DFT results

monoclinic HfO2 in P21/c, N on O's site, on the O site with 4 Hf neighbours at a mean 2.20 Å, net spin 1 μB at charge 0 and 0 μB at charge -1, in a metastable form at charge 0 by r2SCAN (remark: one charge is never the lowest (negative U); the host also self-traps holes; such energies were too low in their lab check) -> vertical optical transition energy for hole ionization at q = 0 1.94 eV
beta-silicon nitride, Si<sub>i</sub> defect, net spin moment: 1 μB for charge -3, 0 μB for charge -4, metastable defect configuration for charge -4 by HSE06 (remark: an unsure charge correction; such energies were too low in their lab check) -> vertical photoionisation energy for electron release from charge state -4 0.87 eV, photon energy of vertical emission on hole capture at charge -4, if radiative 4.89 eV
β-Ga2O3 in C2/m, vacancy of O, on the O site with 4 Ga neighbours at a mean 2.01 Å, net spin 0 μB at charge +2 and 1 μB at charge +1, in a metastable form at charge +1 by HSE06 (remark: one charge is never the lowest (negative U); such energies were too low in their lab check) -> vertical photoionisation energy for electron release from charge state +1 1.35 eV
α-quartz silica in P3<sub>2</sub>21, Re<sub>Si</sub> defect, net spin moment: 4 μB for charge -1, 3 μB for charge -2, metastable defect configuration for charge -1 by HISS (remark: such values missed their lab check) -> vertical photoionisation energy for electron release from charge state -2 5.33 eV, photon energy of vertical emission on hole capture at charge -2, if radiative 3.65 eV